Computed values

formula & symmetry & case & theory & remark & result \\
\hline
YVO4 & I41/amd & -3% biaxial strain in the (001) plane & r²SCAN & - & E_strained − E_unstrained 20.86 meV/atom; ⟨σ∥⟩ (tension positive) -8.855 GPa \\
CaAuAs & P-6m2 & under uniaxial strain of +4.5% in the [1-100] direction, other dimensions fixed & optB88-vdW & - & D(E) averaged from about 0.2 eV below to about 0.2 eV above EF 0.271 states/eV per atom; average vF 3.692 10⁵ m/s; E_strained − E_unstrained 16.80 meV/atom; axial stress under uniaxial loading (tensile positive) 4.935 GPa \\
CdPbP₂ & I-42d & - & GGA-PBEsol & - & E_f 0.1 eV per atom \\
In₂Ga₃AlP₆ & P-4m2 & - & SG4 & without LO-TO splitting & highest Γ-point phonon frequency 439 1/cm \\
La2Mn2O3Te2 & Immm & - & TASK & - & magnetization M 0.0 Bohr magnetons per atom \\
CeIr & P6₃/mmc & - & GGA-PBEsol & - & elastic tensor component C13 94.04 GPa; elastic tensor component C33 212.9 GPa; elastic tensor component C44 32.68 GPa; Poisson's ratio (Voigt–Reuss–Hill average) 0.383; polycrystalline P-wave velocity 3.734 km s⁻¹; aggregate shear-wave velocity VS 1.627 km s⁻¹ \\
Ag2ZnSiTe4 & I-4 & on the lattice of Ag2ZnTiTe4 & r²SCAN & without LO-TO splitting & highest Γ-point phonon frequency 325 1/cm \\
B3 BeTe & - & - & PET-OMAD-S+D3(BJ) (machine-learned potential) & - & atomic volume 21 Å3/atom \\
Fe₃N₂ & I4/mmm & +1.5% [100] uniaxial strain & WC & not the ground state & magnetization M 0.0 Bohr magnetons per atom \\
HfSnS₂Se₂ & P-1 & - & rVV10 & - & D(E) averaged from about 0.4 eV below to about 0.4 eV above EF 0.254 states/eV per atom \\
TaPt & Pmma & -2% [001] uniaxial strain & GGA-PBEsol & without LO-TO splitting & highest Γ-point phonon frequency 181 1/cm \\
FeB-type TiSi & Pnma & +1% (001) biaxial strain & r²SCAN & - & lowest optical-branch frequency at the BZ center (negative for an imaginary mode) 174.1 1/cm \\
ordered AlP₀.₈Sb₀.₂ & R3m & - & PET-OMAD-S (machine-learned potential) & - & E_f -0.4 eV per atom \\
GaAl₂As₂Bi & Cm & - & evGW0@r2SCAN & - & theoretical min. direct gap 1.154 eV \\
Zn₆SeTe₅ & P-4m2 & - & GGA-PBEsol & - & theoretical E_gap 1.1 eV \\
BeCu2SiS4 & I-42m & - & GGA-PBEsol & - & lattice parameter a 4.987 Å; lattice constant c 10.49 Å; crystal density 3.724 g/cc; average nearest-neighbor distance 2.166 Å \\
Pd5AlGe & P4/mmm & on the lattice of Pd5SnGe & SCAN & - & D(E) averaged from about 0.2 eV below to about 0.2 eV above EF 0.336 states/eV per atom \\
Cd₄Zn₄S₅Se₃ & R3m & - & r²SCAN & - & crystal density 4.878 g/cc; average nearest-neighbor distance 2.433 Å; lattice parameter a 4.032 Å; lattice constant c 80.39 Å; ⟨dNN⟩ (Cd site, 4-fold coordination) 2.561 Å \\
Ba₂Mn₂FeCoP₄ & C222 & - & HSE & - & atomic volume 18 Å3/atom \\
Mo3Cu & Cmmm & - & r²SCAN & - & crystal density 9.905 g/cc; average nearest-neighbor distance 2.637 Å; lattice parameter a 3.199 Å; lattice parameter b 4.269 Å; lattice constant c 8.628 Å; ⟨dNN⟩ (Cu site, 14-fold coordination) 2.822 Å \\
Li3Tl2Br5 & C2/m & - & HSEsol & - & atomic volume 27 Å3/atom \\
GaAl2N3 & P-3m1 & +1% uniaxial strain along [11-20] & GGA-PBEsol & - & atomic volume 9 Å3/atom \\
Mn2InC2 & Cmmm & - & BEEF-vdW & not the ground state & E_f 0.6 eV per atom \\
In₅P₃S₃ & Pmm2 & - & PET-OMat-S (machine-learned potential) & - & atomic volume 28 Å3/atom \\